P on the Si site (PSi) in zinc silicate-II was studied in r2SCAN with HSE06 band edges, where its transition level above valence band (+1/0) equals 4.67 eV and its transition level below conduction band (+1/0) equals 0.06 eV.
A N interstitial (N_i) in MgZrN2 (No. 141) was studied in HSE06 (remark: further charges may be stable), where its transition level above valence band (0/-1) equals 1.16 eV and its transition level below conduction band (0/-1) equals 0.44 eV.